amorphous InGaZnO4, In atom (with a share of the trapped electrons; neighbours O at 2.19, 2.23, 2.35 and 2.36 Å; nearest metal Zn at 2.69 Å; 3.23 Å from the defect) at interstitial H (charge -1; as a hydroxyl; nearest metals Ga at 2.5 Å, In at 2.6 Å, Zn at 2.8 Å, Zn at 2.9 Å and In at 3.1 Å) | LAK on r2SCAN geometries (remark: such values missed their lab check, which had only other elements; a learned potential made the glass; it may ionize in a larger cell; metals trap two of the electrons, and in HSE06 such forms are almost never as stable as charge +1; the sign means little, as η is near 1) | nuclear quadrupole interaction constant C_Q(¹¹⁵In) -248 MHz | asymmetry parameter of the nuclear quadrupole interaction 0.94